| crystal | symmetry | functional | remark | result |
|---|---|---|---|---|
| BiCoPtO6 | P-31c | r2SCAN+U | - | N_6s(EF) of Bi in states/(eV·Bi atom) 0.038; N_6p(EF) of Bi in states/(eV·Bi atom) 0.012; N_3d(EF) of Co in states/(eV·Co atom) 0.22; N_5d(EF) of Pt in states/(eV·Pt atom) 0.73; N_2p(EF) of O in states/(eV·O atom) 0.29 |
| Pd4InSe8 | F-43m | DFT (r2SCAN) | - | reflectivity (450 nm) 46 %; reflectivity (550 nm) 50 %; reflectivity (633 nm) 43 %; reflectivity (650 nm) 42 % |
| monoclinic GeO2 (germanium(IV) oxide) | C2/c, no. 15 | r2SCAN with spin–orbit coupling | - | hole-band spin splitting 0.00 meV; coefficient α of the SOC-induced valence-band spin splitting 0.00 eV Å; CB spin splitting 0.00 meV; spin-splitting parameter α of the conduction band 0.00 eV Å |
| finnemanite (Pb5As3O9Cl) | - | r2SCAN with spin–orbit coupling | - | hole-band spin splitting 0.00 meV; coefficient α of the SOC-induced valence-band spin splitting 0.00 eV Å; CB spin splitting 0.00 meV; spin-splitting parameter α of the conduction band 0.00 eV Å |
| triclinic TiRb2SeS2 | P-1, no. 2 | r2SCAN+rVV10 | - | hole effective mass mh* at 17° to the [11−1] axis 2.7 m_0; hole effective mass mh* at 18° to the [1−1−1] axis 6.3 m_0; hole effective mass mh* at 11° to the [101] axis 19 m_0 |
| orthorhombic strontium bismuth niobium oxide | - | DFT (r2SCAN) | - | m*h,b 3.4 m_0; hole effective mass along a 3.7 m_0; hole effective mass along c 4.4 m_0 |
| hexagonal Co3Y2Si | P63/mmc, no. 194 | DFT (r2SCAN) | - | NN Co–Co separation 2.48 Å; shortest Co–Si bond length 2.60 Å; shortest Y–Co bond length 2.99 Å |
| triclinic Ag3Li3P2S8 | P1, no. 1 | r2SCAN shifted to the HSE06 gap | - | index of refraction at 589 nm for light polarized almost perpendicular to the ac-plane 2.32; principal refractive index at 589 nm (4° from a) 2.38; refractive index at 589 nm for light polarized along c 2.40 |
| Ba2Mg5Ag4 | Fmmm | DFT (r2SCAN) | - | N_5d(EF) of Ba in states/(eV·Ba atom) 0.81; N_4d(EF) of Ag in states/(eV·Ag atom) 0.023 |
| tetragonal InZn3Mg4Ba2 | P-4m2, no. 115 | DFT (r2SCAN) | - | site-resolved magnetic moment (Ba) 0.05 μB |
| orthorhombic BiIn2Mg4 | Cmcm, no. 63 | DFT (r2SCAN) | - | reflectivity (450 nm) 72 %; reflectivity (550 nm) 69 %; reflectivity (633 nm) 69 %; reflectivity (650 nm) 69 % |
| Ca2Au6Ge | Fm-3m | DFT (r2SCAN) | - | D(EF) 0.36 per eV per atom |
| monoclinic SnP2O7 (stannic pyrophosphate) | P21/c, no. 14 | DFT (r2SCAN) | - | VB1–VB2 splitting 0.00 eV |
| orthorhombic Cu5Pd6Ti | Cmmm, no. 65 | DFT (r2SCAN) | - | shortest Pd–Cu bond length 2.60 Å; shortest Ti–Pd bond length 2.61 Å |
| orthorhombic Tm2SrO4 | Pnma, no. 62 | DFT (r2SCAN) | 4f levels left out | linear pressure coefficient of Eg -2.8 meV/GPa; calculated slope of Eg versus the natural logarithm of volume 0.37 eV; calculated hydrostatic deformation potential of the lowest direct gap (dE/d ln V) 0.37 eV; bulk modulus 133 GPa |
| orthorhombic RuMn5Nb6 | Immm, no. 71 | DFT (r2SCAN) | - | principal EFG component Vzz at the Ru site 0.95 ×10²¹ V/m²; EFG asymmetry parameter η at the Ru site 0.86; Ru quadrupolar coupling constant CQ (absolute value) 10.5 MHz; highest-frequency Ru NQR line 2.85 MHz |
| tetragonal Sn3GaRh4Ca2 | P-4m2, no. 115 | DFT (r2SCAN) | - | mean Ca Bader volume 14.4 Å^3; mean Rh Bader volume 23.5 Å^3; mean Ga Bader volume 16.9 Å^3; mean Sn Bader volume 21.9 Å^3 |
| Pb2HgNpO8 | Cmmm | r2SCAN shifted to the HSE06 gap | - | index of refraction for a-polarized light (589 nm) 2.96; RI at 589 nm (along b) 2.45; refractive index at 589 nm for light polarized along c 2.67 |
| monoclinic MnBiO4 | P2/c, no. 13 | r2SCAN+U | - | volume per atom 13 Å^3/atom |
| tetragonal PtNi9V2 | P4/mmm, no. 123 | DFT (r2SCAN) | - | calculated band gap including spin-orbit coupling 0.00 eV |
| Sc2Ni2Pd | P4/mbm | DFT (r2SCAN) | - | 3d orbital population per Sc atom (occupied states) 1.8; Sc 3d-band center vs. EF (occupied states) -2.36 eV; 3d orbital population per Ni atom (occupied states) 8.9; Ni 3d-band center vs. EF (occupied states) -2.03 eV; 4d orbital population per Pd atom (occupied states) 9.4; Pd 4d-band center vs. EF (occupied states) -3.12 eV |
| Cs2CaGeBr6 | Fm-3m | r2SCAN+rVV10 | - | VB1–VB2 splitting 0.71 eV |
| rhombohedral Ce2CS | R-3m, no. 166 | DFT (r2SCAN) | - | formation energy per atom -1.3 eV per atom |
| Gd3SnO | Pm-3m | DFT (r2SCAN) | - | formation energy per atom -1.6 eV per atom |